Calculated properties

Task: estimate the LDA result for Au₄Cs₆BrCl in I4/mmm (remark: doubtful: it includes the strain energy of another functional's geometry).
Answer: ΔH_mix relative to Cs₃Au₂Br (P4/mmm) and Cs₃Au₂Cl (P4/mmm) 2.437 meV per atom